Computed values

compound; space group; theory; total magnetic moment per atom [μ_B/atom]
GdNaO₂; R3̄m, rhombohedral; r²SCAN; 0.00
AgBiCl₅K; C2/c, monoclinic; HSEsol; 0.00
AsBaPt₅; P4/mmm, tetragonal; r²SCAN; 0.00
La₃Pd₃Zn₈; Immm, orthorhombic; GGA-PBEsol; 0.00